Relaxed structures from a DFT study of Ni at the Σ7 (111) twist grain boundary in fcc Cu

They can include metastable forms and reference structures, such as a clean host or a free molecule. Learned potentials proposed many of the starting structures, and made any amorphous part.

A periodic cell (Cu272Ni), relaxed in r2SCAN with the first 42 atoms held:
273
Lattice="10.0342 5.7932 0 -10.0342 5.7932 0 0.9193 1.8469 27.0566" pbc="T T T"
Cu -2.649 2.04 0.041
Cu -4.966 2.892 0.038
Cu 1.723 2.892 0.038
Cu -0.711 3.716 0.015
Cu 5.978 3.716 0.015
Cu -7.898 6.226 0.034
Cu -1.209 6.226 0.034
Cu 5.481 6.226 0.034
Cu -5.994 7.833 0.041
Cu 0.696 7.833 0.041
Cu -1.621 8.685 0.038
Cu 2.634 9.509 0.015
Cu -0.296 1.278 0.087
Cu -3.052 4.601 0.088
Cu 3.637 4.601 0.088
Cu -5.489 5.315 0.107
Cu 1.201 5.315 0.107
Cu 7.89 5.315 0.107
Cu -3.64 7.071 0.087
Cu 3.049 7.071 0.087
Cu 0.293 10.394 0.088
Cu 1.228 2.668 24.914
Cu -2.705 5.989 24.91
Cu 3.984 5.988 24.91
Cu -4.551 7.746 24.891
Cu 2.138 7.746 24.891
Cu 8.828 7.746 24.891
Cu -2.117 8.461 24.914
Cu 4.572 8.461 24.914
Cu 0.64 11.782 24.91
Cu 3.565 3.552 24.982
Cu -0.69 4.374 24.962
Cu -5.063 5.232 24.956
Cu 1.626 5.232 24.956
Cu -6.964 6.836 24.963
Cu -0.274 6.836 24.963
Cu 6.415 6.836 24.963
Cu 0.22 9.345 24.982
Cu 6.91 9.345 24.982
Cu -4.034 10.167 24.962
Cu 2.655 10.167 24.962
Cu -1.718 11.024 24.956
Cu 2.634 1.785 2.121
Cu 0.251 2.63 2.113
Cu -2.138 3.434 2.11
Cu 4.552 3.434 2.11
Cu -4.521 4.264 2.136
Cu 2.169 4.264 2.136
Cu -6.938 5.096 2.117
Cu -0.249 5.096 2.117
Cu 6.44 5.096 2.116
Cu -9.314 5.941 2.131
Cu -2.625 5.941 2.131
Cu 4.064 5.941 2.131
Cu -5.021 6.749 2.134
Cu 1.669 6.749 2.134
Cu 8.359 6.749 2.134
Cu -0.711 7.578 2.121
Cu 5.978 7.579 2.121
Cu -3.093 8.424 2.112
Cu 3.596 8.424 2.113
Cu 1.207 9.227 2.109
Cu -1.176 10.057 2.135
Cu 1.201 1.513 4.186
Cu -1.186 2.336 4.184
Cu -3.573 3.159 4.187
Cu 3.117 3.159 4.187
Cu -5.967 3.993 4.187
Cu 0.722 3.993 4.185
Cu -1.67 4.816 4.183
Cu 5.02 4.817 4.182
Cu -4.055 5.646 4.193
Cu 2.634 5.647 4.192
Cu 9.324 5.646 4.192
Cu -6.447 6.471 4.188
Cu 0.242 6.471 4.188
Cu 6.931 6.471 4.186
Cu -2.145 7.306 4.185
Cu 4.545 7.307 4.186
Cu -4.53 8.129 4.182
Cu 2.159 8.13 4.184
Cu -0.228 8.953 4.185
Cu -2.622 9.787 4.184
Cu 1.676 10.61 4.182
Cu -0.233 1.229 6.249
Cu 1.677 2.884 6.25
Cu -0.714 3.712 6.248
Cu 3.588 4.538 6.25
Cu -7.878 6.192 6.249
Cu -1.192 6.193 6.247
Cu 5.498 6.194 6.247
Cu -3.579 7.023 6.249
Cu -1.668 8.676 6.248
Cu -4.058 9.506 6.246
Cu 0.244 10.33 6.249
Cu -3.104 4.536 6.252
Cu -5.49 5.366 6.254
Cu 1.199 5.367 6.252
Cu 7.89 5.366 6.25
Cu 3.111 7.026 6.252
Cu -5.967 7.848 6.251
Cu 0.722 7.848 6.251
Cu 7.412 7.847 6.251
Cu 5.021 8.677 6.252
Cu 2.631 9.506 6.251
Cu 0.238 2.607 8.312
Cu -2.152 3.431 8.316
Cu 4.54 3.431 8.315
Cu -4.542 4.254 8.322
Cu 2.154 4.254 8.313
Cu -6.918 5.084 8.32
Cu -0.233 5.089 8.311
Cu 6.458 5.09 8.31
Cu -2.627 5.914 8.307
Cu 4.066 5.916 8.307
Cu -5.011 6.744 8.315
Cu 1.681 6.745 8.316
Cu 8.369 6.743 8.315
Cu -7.402 7.565 8.314
Cu -0.713 7.566 8.313
Cu 5.977 7.567 8.313
Cu -3.108 8.401 8.311
Cu 3.585 8.407 8.321
Cu 1.195 9.223 8.315
Cu -1.191 10.046 8.312
Cu 0.721 11.705 8.307
Cu 1.187 1.502 10.362
Cu -1.2 2.335 10.387
Cu -3.597 3.143 10.385
Cu 3.104 3.134 10.385
Cu 0.721 3.983 10.377
Cu -1.661 4.812 10.364
Cu 5.03 4.816 10.363
Cu -4.064 5.611 10.367
Cu 2.636 5.62 10.367
Cu -6.428 6.453 10.38
Cu 0.262 6.467 10.38
Cu 6.948 6.467 10.379
Cu -2.161 7.295 10.361
Cu 4.529 7.309 10.362
Cu -4.543 8.125 10.386
Cu 2.157 8.134 10.386
Cu -0.24 8.93 10.384
Cu -2.624 9.776 10.375
Ni 4.065 9.777 10.374
Cu 1.697 10.601 10.364
Cu -0.706 11.411 10.366
Cu -3.037 4.491 12.413
Cu 3.652 4.49 12.411
Cu -5.475 5.33 12.449
Cu -7.878 6.246 12.389
Cu -1.188 6.247 12.388
Cu 5.501 6.25 12.388
Cu -3.628 6.956 12.407
Cu 3.065 6.958 12.408
Cu 9.754 6.959 12.407
Cu 4.973 8.678 12.444
Cu 2.664 9.517 12.441
Cu 0.31 10.283 12.412
Cu 1.629 2.877 12.458
Cu -0.687 3.728 12.455
Cu 1.221 5.335 12.463
Cu 7.909 5.336 12.462
Cu -5.971 7.845 12.478
Cu 0.722 7.845 12.479
Cu 7.41 7.848 12.478
Cu -1.716 8.67 12.457
Cu -4.032 9.52 12.454
Cu 0.268 1.64 14.645
Cu 2.632 2.39 14.598
Cu -1.745 3.251 14.588
Cu 0.691 4.073 14.571
Cu -3.659 4.956 14.638
Cu 3.028 4.956 14.636
Cu -5.503 6.577 14.584
Cu 1.185 6.581 14.59
Cu 7.873 6.58 14.589
Cu -3.075 7.433 14.643
Cu 3.612 7.432 14.646
Cu -0.712 8.186 14.597
Cu 5.973 8.184 14.591
Cu -5.088 9.043 14.588
Cu 1.603 9.047 14.582
Cu -2.653 9.867 14.57
Cu 4.036 9.866 14.563
Cu -0.316 10.75 14.635
Cu -1.23 5.673 14.663
Cu 5.458 5.672 14.662
Cu 2.113 11.468 14.665
Cu -0.271 2.996 16.668
Cu 2.12 3.797 16.664
Cu -2.187 4.627 16.692
Cu 4.502 4.627 16.691
Cu -6.458 5.46 16.669
Cu 0.231 5.461 16.672
Cu 6.919 5.461 16.671
Cu -4.081 6.304 16.685
Cu 2.608 6.303 16.686
Cu 9.296 6.304 16.684
Cu -8.377 7.113 16.691
Cu -1.687 7.113 16.69
Cu 5.002 7.113 16.69
Cu -5.994 7.941 16.675
Cu 0.695 7.943 16.675
Cu 7.383 7.942 16.675
Cu -3.615 8.788 16.667
Cu 3.075 8.79 16.665
Cu -1.224 9.591 16.664
Cu 5.464 9.59 16.661
Cu 1.156 10.42 16.691
Cu 1.17 2.709 18.739
Cu -3.133 3.532 18.745
Cu 3.558 3.531 18.745
Cu -0.738 4.365 18.742
Cu 5.952 4.364 18.742
Cu -5.035 5.19 18.738
Cu 1.655 5.19 18.74
Cu -2.649 6.018 18.749
Cu 4.04 6.017 18.749
Cu -6.948 6.843 18.744
Cu -0.258 6.843 18.745
Cu 6.431 6.843 18.745
Cu -4.561 7.678 18.742
Cu 2.129 7.678 18.74
Cu 8.817 7.678 18.741
Cu -2.174 8.503 18.738
Cu 4.515 8.502 18.738
Cu 0.213 9.325 18.746
Cu 2.607 10.158 18.741
Cu -1.69 10.984 18.739
Cu 0.694 11.811 18.749
Cu -1.696 3.26 20.809
Cu 0.698 4.093 20.807
Cu -3.604 4.916 20.813
Cu 3.085 4.916 20.813
Cu -1.217 5.74 20.811
Cu 5.472 5.74 20.81
Cu -5.52 6.574 20.807
Cu 1.169 6.575 20.806
Cu 7.859 6.575 20.807
Cu -3.129 7.4 20.803
Cu 3.561 7.4 20.803
Cu 10.25 7.4 20.803
Cu -7.433 8.228 20.811
Cu -0.744 8.228 20.812
Cu 5.945 8.228 20.811
Cu -5.041 9.053 20.81
Cu 1.649 9.053 20.81
Cu -2.647 9.886 20.806
Cu 4.043 9.886 20.805
Cu -0.26 10.709 20.813
Cu 2.127 11.533 20.81
Cu -0.247 2.997 22.861
Cu 2.135 3.827 22.887
Cu -2.165 4.63 22.885
Cu 4.525 4.63 22.885
Cu 0.217 5.475 22.876
Cu 6.907 5.476 22.876
Cu -4.092 6.305 22.862
Cu 2.598 6.305 22.862
Cu -8.386 7.114 22.867
Cu -1.697 7.114 22.867
Cu 4.993 7.114 22.867
Cu -6.01 7.958 22.88
Cu 0.68 7.958 22.88
Cu 7.369 7.958 22.88
Cu -3.591 8.79 22.861
Cu 3.098 8.79 22.86
Cu -1.209 9.62 22.887
Cu 5.48 9.62 22.887
Cu 1.18 10.423 22.885
Cu 3.561 11.268 22.875
Cu -0.747 12.098 22.863

A periodic cell (Cu272Ni), relaxed in r2SCAN with the first 42 atoms held:
273
Lattice="10.0342 5.7932 0 -10.0342 5.7932 0 0.9193 1.8469 27.0566" pbc="T T T"
Cu -2.649 2.04 0.041
Cu -4.966 2.892 0.038
Cu 1.723 2.892 0.038
Cu -0.711 3.716 0.015
Cu 5.978 3.716 0.015
Cu -7.898 6.226 0.034
Cu -1.209 6.226 0.034
Cu 5.481 6.226 0.034
Cu -5.994 7.833 0.041
Cu 0.696 7.833 0.041
Cu -1.621 8.685 0.038
Cu 2.634 9.509 0.015
Cu -0.296 1.278 0.087
Cu -3.052 4.601 0.088
Cu 3.637 4.601 0.088
Cu -5.489 5.315 0.107
Cu 1.201 5.315 0.107
Cu 7.89 5.315 0.107
Cu -3.64 7.071 0.087
Cu 3.049 7.071 0.087
Cu 0.293 10.394 0.088
Cu 1.228 2.668 24.914
Cu -2.705 5.989 24.91
Cu 3.984 5.988 24.91
Cu -4.551 7.746 24.891
Cu 2.138 7.746 24.891
Cu 8.828 7.746 24.891
Cu -2.117 8.461 24.914
Cu 4.572 8.461 24.914
Cu 0.64 11.782 24.91
Cu 3.565 3.552 24.982
Cu -0.69 4.374 24.962
Cu -5.063 5.232 24.956
Cu 1.626 5.232 24.956
Cu -6.964 6.836 24.963
Cu -0.274 6.836 24.963
Cu 6.415 6.836 24.963
Cu 0.22 9.345 24.982
Cu 6.91 9.345 24.982
Cu -4.034 10.167 24.962
Cu 2.655 10.167 24.962
Cu -1.718 11.024 24.956
Cu 2.634 1.789 2.121
Cu 0.252 2.634 2.113
Cu -2.137 3.437 2.11
Cu 4.552 3.437 2.11
Cu -4.52 4.268 2.136
Cu 2.169 4.268 2.136
Cu -6.938 5.1 2.117
Cu -0.249 5.1 2.116
Cu 6.441 5.1 2.116
Cu -9.314 5.945 2.131
Cu -2.625 5.944 2.131
Cu 4.065 5.945 2.131
Cu -5.02 6.752 2.134
Cu 1.669 6.753 2.135
Cu 8.359 6.753 2.134
Cu -0.71 7.582 2.121
Cu 5.979 7.582 2.121
Cu -3.093 8.427 2.112
Cu 3.596 8.427 2.112
Cu 1.207 9.231 2.11
Cu -1.175 10.061 2.136
Cu 1.201 1.52 4.186
Cu -1.185 2.344 4.183
Cu -3.572 3.167 4.186
Cu 3.117 3.167 4.187
Cu -5.966 4 4.186
Cu 0.723 4.001 4.186
Cu -1.669 4.825 4.182
Cu 5.021 4.824 4.182
Cu -4.054 5.653 4.193
Cu 2.635 5.653 4.191
Cu 9.325 5.653 4.192
Cu -6.447 6.478 4.188
Cu 0.242 6.479 4.188
Cu 6.932 6.478 4.187
Cu -2.144 7.313 4.185
Cu 4.546 7.313 4.185
Cu -4.53 8.136 4.183
Cu 2.159 8.137 4.184
Cu -0.228 8.96 4.187
Cu -2.621 9.794 4.184
Cu 1.676 10.617 4.183
Cu -0.232 1.241 6.25
Cu 1.678 2.894 6.25
Cu -0.712 3.724 6.248
Cu -3.1 4.547 6.25
Cu 3.589 4.548 6.25
Cu -7.879 6.204 6.249
Cu -1.19 6.205 6.248
Cu 5.5 6.205 6.247
Cu -3.578 7.034 6.249
Cu 3.112 7.034 6.249
Cu -1.667 8.687 6.25
Cu 5.023 8.687 6.249
Cu -4.057 9.516 6.247
Cu -2.621 2.065 6.25
Cu -5.489 5.377 6.253
Cu 1.201 5.378 6.253
Cu 7.891 5.377 6.251
Cu -5.966 7.858 6.251
Cu 0.724 7.86 6.253
Cu 2.633 9.517 6.25
Cu 0.244 10.341 6.251
Cu 0.239 2.621 8.312
Cu -2.148 3.445 8.316
Cu 4.541 3.445 8.316
Cu -4.535 4.267 8.314
Cu 2.155 4.268 8.313
Cu -6.921 5.103 8.316
Cu -0.231 5.104 8.312
Cu 6.459 5.103 8.311
Cu -2.625 5.928 8.307
Cu 4.066 5.929 8.307
Cu -5.011 6.757 8.318
Cu 1.681 6.759 8.318
Cu 8.369 6.757 8.316
Cu -7.401 7.581 8.315
Cu -0.712 7.582 8.315
Cu 5.978 7.581 8.314
Cu -3.107 8.414 8.312
Cu 3.584 8.415 8.312
Cu 1.197 9.241 8.32
Cu -1.19 10.061 8.314
Cu 0.721 11.722 8.31
Cu 1.189 1.52 10.366
Cu -1.196 2.35 10.387
Cu -3.585 3.154 10.387
Cu 3.106 3.154 10.387
Cu 0.722 4 10.377
Cu -1.658 4.83 10.363
Cu 5.033 4.829 10.364
Cu -4.056 5.635 10.367
Cu 2.636 5.636 10.366
Cu -6.432 6.481 10.389
Cu 0.262 6.484 10.383
Cu 6.95 6.481 10.382
Cu -2.157 7.313 10.361
Cu 4.533 7.313 10.363
Cu -4.542 8.143 10.389
Cu 2.15 8.148 10.393
Cu -0.239 8.951 10.391
Cu -2.624 9.791 10.377
Cu 4.065 9.791 10.38
Cu 1.688 10.628 10.375
Cu -0.709 11.429 10.367
Cu -3.037 4.511 12.41
Cu 3.655 4.512 12.411
Cu -7.879 6.279 12.419
Cu -1.186 6.267 12.392
Cu 5.502 6.266 12.393
Cu -3.624 6.978 12.404
Cu 3.064 6.981 12.405
Cu 9.751 6.983 12.405
Cu 0.311 10.31 12.42
Cu 1.634 2.901 12.458
Cu -0.689 3.748 12.456
Cu 7.909 5.349 12.463
Cu -5.47 5.35 12.466
Cu 1.221 5.351 12.465
Cu -5.965 7.862 12.484
Cu 0.723 7.865 12.486
Cu 7.41 7.862 12.483
Cu -1.712 8.688 12.459
Cu 4.974 8.689 12.461
Cu -4.033 9.537 12.459
Cu 2.653 9.551 12.469
Cu 0.283 1.607 14.646
Cu 2.625 2.358 14.593
Cu -1.736 3.235 14.589
Cu 0.693 4.057 14.569
Cu -3.665 4.941 14.639
Cu 3.025 4.937 14.639
Cu -5.518 6.563 14.594
Cu 1.186 6.573 14.593
Cu 7.88 6.569 14.592
Cu -3.079 7.418 14.648
Cu 3.615 7.42 14.648
Cu -0.715 8.17 14.598
Cu 5.976 8.172 14.599
Cu -5.09 9.028 14.59
Cu 1.604 9.041 14.596
Cu -2.649 9.857 14.572
Cu 4.029 9.861 14.575
Cu -0.304 10.735 14.649
Cu -1.231 5.656 14.658
Cu 5.459 5.656 14.66
Ni 2.118 11.437 14.666
Cu -0.267 2.979 16.666
Cu 2.121 3.78 16.663
Cu -2.188 4.614 16.69
Cu 4.502 4.615 16.692
Cu -6.465 5.448 16.665
Cu 0.231 5.446 16.67
Cu 6.92 5.449 16.672
Cu -4.083 6.291 16.686
Cu 2.607 6.29 16.686
Cu 9.296 6.291 16.689
Cu -8.371 7.088 16.68
Cu -1.687 7.1 16.69
Cu 5.002 7.1 16.691
Cu -5.995 7.93 16.676
Cu 0.694 7.931 16.678
Cu 7.384 7.931 16.677
Cu -3.615 8.777 16.669
Cu 3.074 8.775 16.671
Cu -1.225 9.579 16.668
Cu 5.463 9.578 16.666
Cu 1.16 10.411 16.689
Cu 1.171 2.695 18.734
Cu -3.133 3.522 18.746
Cu 3.557 3.521 18.745
Cu -0.738 4.354 18.741
Cu 5.952 4.356 18.743
Cu -5.037 5.181 18.738
Cu 1.655 5.178 18.739
Cu -2.649 6.007 18.749
Cu 4.04 6.007 18.75
Cu -6.947 6.833 18.744
Cu -0.258 6.832 18.744
Cu 6.431 6.834 18.746
Cu -4.561 7.669 18.741
Cu 2.129 7.667 18.742
Cu 8.817 7.668 18.742
Cu -2.174 8.492 18.74
Cu 4.515 8.492 18.74
Cu 0.214 9.315 18.746
Cu 2.607 10.148 18.742
Cu -1.69 10.973 18.742
Cu 0.695 11.8 18.748
Cu -1.696 3.253 20.809
Cu 0.698 4.085 20.804
Cu -3.605 4.909 20.813
Cu 3.085 4.909 20.812
Cu -1.217 5.733 20.81
Cu 5.472 5.734 20.812
Cu -5.52 6.568 20.807
Cu 1.17 6.567 20.806
Cu 7.859 6.568 20.807
Cu -3.129 7.393 20.803
Cu 3.561 7.393 20.804
Cu 10.25 7.393 20.802
Cu -7.433 8.221 20.811
Cu -0.744 8.22 20.812
Cu 5.946 8.221 20.812
Cu -5.041 9.047 20.81
Cu 1.649 9.046 20.81
Cu -2.646 9.879 20.807
Cu 4.043 9.88 20.806
Cu -0.259 10.702 20.813
Cu 2.128 11.527 20.81
Cu -0.247 2.993 22.86
Cu 2.135 3.823 22.887
Cu -2.164 4.627 22.885
Cu 4.525 4.627 22.885
Cu 0.217 5.472 22.875
Cu 6.907 5.472 22.876
Cu -4.092 6.302 22.863
Cu 2.598 6.301 22.862
Cu -8.386 7.11 22.866
Cu -1.697 7.11 22.867
Cu 4.993 7.11 22.868
Cu -6.01 7.954 22.88
Cu 0.68 7.954 22.88
Cu 7.37 7.954 22.88
Cu -3.591 8.787 22.861
Cu 3.098 8.787 22.861
Cu -1.209 9.616 22.887
Cu 5.48 9.617 22.887
Cu 1.181 10.42 22.885
Cu 3.562 11.265 22.875
Cu -0.747 12.095 22.863

A periodic cell (Cu272Ni), relaxed in r2SCAN with the first 42 atoms held:
273
Lattice="10.0342 5.7932 0 -10.0342 5.7932 0 0.9193 1.8469 27.0566" pbc="T T T"
Cu -2.649 2.04 0.041
Cu -4.966 2.892 0.038
Cu 1.723 2.892 0.038
Cu -0.711 3.716 0.015
Cu 5.978 3.716 0.015
Cu -7.898 6.226 0.034
Cu -1.209 6.226 0.034
Cu 5.481 6.226 0.034
Cu -5.994 7.833 0.041
Cu 0.696 7.833 0.041
Cu -1.621 8.685 0.038
Cu 2.634 9.509 0.015
Cu -0.296 1.278 0.087
Cu -3.052 4.601 0.088
Cu 3.637 4.601 0.088
Cu -5.489 5.315 0.107
Cu 1.201 5.315 0.107
Cu 7.89 5.315 0.107
Cu -3.64 7.071 0.087
Cu 3.049 7.071 0.087
Cu 0.293 10.394 0.088
Cu 1.228 2.668 24.914
Cu -2.705 5.989 24.91
Cu 3.984 5.988 24.91
Cu -4.551 7.746 24.891
Cu 2.138 7.746 24.891
Cu 8.828 7.746 24.891
Cu -2.117 8.461 24.914
Cu 4.572 8.461 24.914
Cu 0.64 11.782 24.91
Cu 3.565 3.552 24.982
Cu -0.69 4.374 24.962
Cu -5.063 5.232 24.956
Cu 1.626 5.232 24.956
Cu -6.964 6.836 24.963
Cu -0.274 6.836 24.963
Cu 6.415 6.836 24.963
Cu 0.22 9.345 24.982
Cu 6.91 9.345 24.982
Cu -4.034 10.167 24.962
Cu 2.655 10.167 24.962
Cu -1.718 11.024 24.956
Cu 2.635 1.786 2.121
Cu 0.252 2.631 2.113
Cu -2.136 3.435 2.11
Cu 4.553 3.434 2.109
Cu -4.519 4.265 2.136
Cu 2.17 4.265 2.136
Cu -6.937 5.097 2.116
Cu -0.248 5.097 2.117
Cu 6.442 5.097 2.116
Cu -9.313 5.942 2.131
Cu -2.624 5.942 2.131
Cu 4.066 5.942 2.131
Cu -5.019 6.749 2.134
Cu 1.67 6.75 2.134
Cu 8.36 6.75 2.134
Cu -0.71 7.579 2.121
Cu 5.98 7.579 2.121
Cu -3.092 8.424 2.112
Cu 3.597 8.424 2.112
Cu 1.209 9.228 2.11
Cu -1.174 10.058 2.135
Cu 1.203 1.514 4.185
Cu -1.184 2.338 4.184
Cu -3.571 3.161 4.187
Cu 3.119 3.162 4.187
Cu -5.964 3.995 4.185
Cu 0.725 3.995 4.186
Cu -1.667 4.819 4.183
Cu 5.023 4.818 4.182
Cu -4.053 5.647 4.192
Cu 2.637 5.648 4.192
Cu 9.326 5.648 4.192
Cu -6.445 6.472 4.187
Cu 0.244 6.473 4.188
Cu 6.934 6.473 4.188
Cu -2.142 7.308 4.185
Cu 4.548 7.308 4.185
Cu -4.528 8.131 4.182
Cu 2.161 8.131 4.183
Cu -0.226 8.954 4.186
Cu -2.62 9.788 4.185
Cu 1.678 10.611 4.183
Cu -0.23 1.232 6.25
Cu 1.681 2.885 6.25
Cu -0.71 3.715 6.249
Cu -7.876 6.196 6.247
Cu -1.187 6.197 6.248
Cu 5.502 6.196 6.247
Cu -3.575 7.025 6.249
Cu 3.114 7.025 6.249
Cu -5.963 7.85 6.25
Cu -1.664 8.679 6.249
Cu 5.025 8.679 6.25
Cu -4.054 9.508 6.247
Cu 2.635 9.508 6.249
Cu 0.247 10.333 6.25
Cu -3.098 4.539 6.25
Cu 3.592 4.54 6.25
Cu -5.486 5.368 6.252
Cu 1.204 5.369 6.252
Cu 7.894 5.369 6.252
Cu 0.726 7.85 6.252
Cu 7.416 7.85 6.252
Cu 0.243 2.61 8.312
Cu -2.145 3.433 8.318
Cu 4.545 3.434 8.315
Cu -4.533 4.255 8.316
Cu 2.158 4.257 8.313
Cu -6.917 5.092 8.312
Cu -0.228 5.093 8.312
Cu 6.462 5.091 8.31
Cu -2.621 5.916 8.307
Cu 4.069 5.917 8.307
Cu -5.005 6.745 8.316
Cu 1.684 6.749 8.319
Cu 8.374 6.745 8.317
Cu -7.397 7.57 8.313
Cu -0.709 7.57 8.315
Cu 5.982 7.569 8.314
Cu -3.102 8.403 8.311
Cu 3.587 8.403 8.313
Cu 1.2 9.227 8.318
Cu -1.186 10.05 8.315
Cu 0.726 11.709 8.31
Cu 1.193 1.505 10.361
Cu -1.192 2.336 10.389
Cu -3.583 3.141 10.389
Cu 3.108 3.141 10.386
Cu 0.726 3.986 10.377
Cu -1.654 4.815 10.366
Cu 5.036 4.816 10.364
Cu -4.05 5.621 10.368
Cu 2.641 5.623 10.367
Cu -6.423 6.468 10.378
Cu 0.267 6.47 10.382
Cu 6.955 6.467 10.382
Cu -2.153 7.299 10.363
Cu 4.537 7.3 10.361
Cu -4.536 8.13 10.388
Cu 2.156 8.137 10.396
Cu -0.236 8.935 10.389
Cu -2.619 9.778 10.377
Cu 4.065 9.779 10.383
Cu 1.696 10.603 10.373
Cu -0.703 11.413 10.369
Cu -3.032 4.495 12.415
Cu 3.656 4.498 12.413
Cu -7.864 6.236 12.382
Cu -1.175 6.253 12.392
Cu 5.505 6.253 12.391
Cu -3.622 6.959 12.408
Cu 3.067 6.976 12.403
Cu 9.762 6.961 12.408
Cu 0.33 10.287 12.421
Cu 1.635 2.875 12.457
Cu -0.682 3.728 12.457
Cu -5.475 5.331 12.463
Cu 1.228 5.338 12.464
Cu 7.918 5.337 12.465
Cu -5.966 7.848 12.48
Cu 7.412 7.85 12.481
Cu 0.736 7.858 12.481
Cu -1.708 8.675 12.458
Cu 4.966 8.677 12.459
Cu -4.028 9.523 12.456
Ni 2.663 9.522 12.45
Cu 0.264 1.638 14.648
Cu 2.628 2.387 14.6
Cu -1.746 3.25 14.589
Cu 0.689 4.072 14.571
Cu -3.668 4.953 14.637
Cu 3.025 4.953 14.638
Cu -5.509 6.577 14.589
Cu 1.18 6.577 14.591
Cu 7.87 6.578 14.591
Cu -3.079 7.431 14.647
Cu 3.609 7.433 14.641
Cu -0.716 8.18 14.599
Cu 5.973 8.182 14.596
Cu -5.091 9.041 14.589
Cu 1.602 9.04 14.571
Cu -2.657 9.864 14.572
Cu 4.026 9.861 14.559
Cu -0.323 10.746 14.637
Cu -1.237 5.67 14.664
Cu 5.454 5.669 14.664
Cu 2.108 11.456 14.652
Cu -0.274 2.994 16.67
Cu 2.116 3.795 16.666
Cu -2.192 4.626 16.692
Cu 4.497 4.624 16.692
Cu -6.463 5.458 16.668
Cu 0.227 5.459 16.672
Cu 6.915 5.458 16.674
Cu -4.086 6.302 16.685
Cu 2.604 6.302 16.684
Cu 9.292 6.301 16.685
Cu -8.38 7.107 16.687
Cu -1.691 7.112 16.692
Cu 4.997 7.112 16.689
Cu -5.999 7.94 16.676
Cu 0.692 7.942 16.674
Cu 7.378 7.941 16.677
Cu -3.619 8.787 16.67
Cu 3.07 8.787 16.663
Cu -1.229 9.589 16.665
Cu 5.458 9.59 16.662
Cu 1.152 10.417 16.686
Cu 1.168 2.706 18.738
Cu -3.136 3.53 18.746
Cu 3.554 3.529 18.746
Cu -0.741 4.364 18.743
Cu 5.948 4.364 18.744
Cu -5.038 5.189 18.74
Cu 1.652 5.188 18.74
Cu -2.653 6.016 18.749
Cu 4.037 6.016 18.749
Cu -6.951 6.842 18.745
Cu -0.261 6.842 18.745
Cu 6.427 6.842 18.745
Cu -4.564 7.676 18.742
Cu 2.126 7.677 18.739
Cu 8.814 7.676 18.741
Cu -2.177 8.501 18.74
Cu 4.511 8.501 18.737
Cu 0.21 9.323 18.745
Cu 2.604 10.157 18.739
Cu -1.693 10.982 18.741
Cu 0.692 11.808 18.748
Cu -1.698 3.259 20.809
Cu 0.696 4.091 20.806
Cu -3.606 4.915 20.813
Cu 3.083 4.914 20.813
Cu -1.22 5.739 20.811
Cu 5.47 5.739 20.812
Cu -5.522 6.574 20.807
Cu 1.168 6.574 20.806
Cu 7.856 6.574 20.807
Cu -3.131 7.399 20.803
Cu 3.558 7.399 20.802
Cu 10.248 7.399 20.803
Cu -7.435 8.227 20.812
Cu -0.746 8.227 20.812
Cu 5.943 8.227 20.811
Cu -5.043 9.052 20.81
Cu 1.647 9.052 20.808
Cu -2.649 9.886 20.807
Cu 4.041 9.886 20.805
Cu -0.261 10.708 20.813
Cu 2.125 11.532 20.81
Cu -0.248 2.996 22.861
Cu 2.134 3.826 22.888
Cu -2.165 4.629 22.885
Cu 4.524 4.63 22.885
Cu 0.216 5.475 22.875
Cu 6.905 5.475 22.876
Cu -4.093 6.304 22.862
Cu 2.597 6.304 22.862
Cu -8.387 7.113 22.866
Cu -1.697 7.113 22.867
Cu 4.992 7.114 22.867
Cu -6.01 7.957 22.881
Cu 0.679 7.957 22.88
Cu 7.368 7.957 22.88
Cu -3.592 8.79 22.861
Cu 3.097 8.79 22.86
Cu -1.21 9.619 22.887
Cu 5.479 9.62 22.887
Cu 1.179 10.423 22.885
Cu 3.561 11.268 22.876
Cu -0.748 12.098 22.863
